Computed values

SiMe3(NHSiMe3) adsorbed on amorphous SiO2 with 4.1 Si-CH3 per nm², coverage 0.69 per nm², intact by r2SCAN+rVV10 (remark: not checked against measurements; one small patch, and a learned potential made the glass) → energy of adsorption, negative when adsorption is favorable -0.62 eV